[r²SCAN] zinc-blende GeSi (F-43m), Cd on Si's site: cadmium Bader net charge at a total defect charge of -1 = 0.13 e, cadmium Bader net charge at a total defect charge of -2 = 0.11 e
[r²SCAN] monoclinic ZrO2, cadmium substituting for zirconium (Cd_Zr) (remark: this charge state isn't settled): cadmium Bader net charge at a total defect charge of +1 = 1.36 e
[r²SCAN] bixbyite Y2O3, cadmium substituting for yttrium (Cd_Y), at the 8a Wyckoff position with 6 O nearest neighbours, average distance 2.28 Å (remark: this charge state isn't settled): cadmium Bader net charge at a total defect charge of +1 = 1.40 e, cadmium Bader net charge at a total defect charge of -1 = 1.28 e, cadmium Bader net charge at a total defect charge of -3 = 0.11 e
[r²SCAN] GaAs (gallium arsenide), cadmium substituting for gallium (Cd_Ga): cadmium Bader net charge at a total defect charge of -1 = 0.50 e
[r²SCAN] 4H-SiC (P63mc), Cd on C's site, on the 2b site with 4 Si neighbours at a mean 1.88 Å (remark: this charge state isn't settled): cadmium Bader net charge at a total defect charge of +2 = -0.46 e, cadmium Bader net charge at a total defect charge of +1 = -0.68 e, cadmium Bader net charge at a total defect charge of 0 = -0.83 e
[r2SCAN+rVV10] zinc-blende InAs (F-43m), Cd on In's site: cadmium Bader net charge at a total defect charge of -1 = 0.55 e